Computed values

r2SCAN meta-GGA gives orthorhombic Mn5Zn (space group Cmmm) (in the Mn5Al lattice) (remark: doubtful) a magnetic moment of 0.4 μB per atom.

GGA-PBEsol gives triclinic Sb4Te4Se3S (space group P1) (under uniaxial strain of -2% in the [010] direction) a longest distance from Se to its first shell of neighbours of 2.906 Å and a mean transverse strain of 0.269 %.

PET-OMat-S (machine-learned potential) gives tetragonal Mn2Fe3Al (space group P4/mmm) a volume of 11 Å³ per atom.

DFT-LDA gives CaCoSb2 (space group P4/nmm) (at 4 GPa) a magnetic moment of 0.1 μB per atom.

r2SCAN meta-GGA gives orthorhombic W2Ru2Cu3Ni (space group Cmmm) a density of 13.07 g/cm³ and a mean distance to the nearest neighbour of 2.558 Å.

r2SCAN meta-GGA gives hexagonal HfNi6Ge6 (space group P6/mmm) a density of 9.342 g/cm³, a mean distance to the nearest neighbour of 2.444 Å, a lattice constant a of 5.068 Å, a lattice constant c of 7.722 Å and a mean distance from the Ni site to its 10 nearest neighbours of 2.508 Å.

PET-MAD-S 1.6 (machine-learned potential) predicts that orthorhombic InSc3N4 (space group Imm2) has a shear modulus (Hill average) of 67.16 GPa, a Young's modulus (Hill average) of 175.9 GPa, a Poisson's ratio (Hill average) of 0.310, a longitudinal speed of sound in a polycrystal of 7.239 km/s, a transverse speed of sound in a polycrystal of 3.801 km/s and an elastic Debye temperature of 529.6 K.

SevenNet-l3i5 (machine-learned potential) gives trigonal Sn7Ge7Si2 (space group P3m1) a volume of 28 Å³ per atom.